Q: What does r²SCAN+rVV10 give for Cu2Al2Te3S (C2)?
A: The hole mass (at 20° from the normal to the ab plane) is 0.24 m_e, the hole mass (along b) is 0.66 m_e and the hole mass (at 20° from a) is 2.5 m_e.

Q: What does DFT-r2SCAN give for CsThReN4 (P21/m)?
A: The hole mass (at 3° from a) is 3.2 m_e, the hole mass (along b) is 4.8 m_e and the hole mass (at 3° from the normal to the ab plane) is 12 m_e.

Q: What does DFT-r2SCAN give for Ba2Zn(PO4)2 (C2/m)?
A: The hole mass (along b) is 1.2 m_e, the hole mass (at 3° from a) is 2.3 m_e and the hole mass (at 3° from the normal to the ab plane) is 8.8 m_e.

Q: What does DFT-r2SCAN give for RbLiTb2S4 (Cmcm)?
A: The hole mass (along c) is 0.73 m_e, the hole mass (along a) is 2.0 m_e and the hole mass (along b) is 4.0 m_e.

Task: estimate the DFT-r2SCAN result for K6InF12 (R-3).
Answer: hole mass (in the ab plane) 22 m_e and hole mass (along c) 38 m_e

Task: estimate the DFT-r2SCAN result for Rb3Hg2F9 (P-3m1).
Answer: hole mass (in the ab plane) 1.9 m_e and hole mass (along c) 9.6 m_e

Q: What does DFT-r2SCAN give for Al4As2O9 (Pbam)?
A: The hole mass (along b) is 2.2 m_e, the hole mass (along a) is 6.7 m_e and the hole mass (along c) is 9.2 m_e.

Task: estimate the r²SCAN+rVV10 result for SrCd3Cl8 (R-3m).
Answer: hole mass (in the ab plane) 4.3 m_e and hole mass (along c) 1.5 m_e

Task: estimate the DFT-r2SCAN result for TlTa(PO4)2 (P-3m1).
Answer: hole mass (in the ab plane) 7.7 m_e and hole mass (along c) 2.7 m_e

Task: estimate the r²SCAN+rVV10 result for digallium pentatelluride (I4/m).
Answer: hole mass (in the ab plane) 0.35 m_e and hole mass (along c) 2.3 m_e

Task: estimate the r²SCAN+rVV10 result for FeH3C4PO4 (Cc).
Answer: hole mass (along b) 12 m_e and hole mass (at 2° from the normal to the bc plane) 49 m_e

Q: What does DFT-r2SCAN give for SrAlB3O7 (Cmme)?
A: The hole mass (along a) is 0.79 m_e, the hole mass (along c) is 5.3 m_e and the hole mass (along b) is 8.0 m_e.

Q: What does r²SCAN+rVV10 give for KCdPdCl6 (C2)?
A: The hole mass (at 12° from c) is 24 m_e.

Q: What does DFT-r2SCAN give for Pb2(BO3)F (P63/m)?
A: The hole mass (in the ab plane) is 22 m_e and the hole mass (along c) is 1.1 m_e.

Task: estimate the DFT-r2SCAN result for Ra3CdTa2O9 (P-3m1).
Answer: hole mass (in the ab plane) 2.0 m_e and hole mass (along c) 2.3 m_e

Task: estimate the DFT-r2SCAN result for calcium metaniobate (C2/m).
Answer: hole mass (at 7° from the normal to the bc plane) 1.0 m_e, hole mass (at 7° from c) 1.8 m_e and hole mass (along b) 20 m_e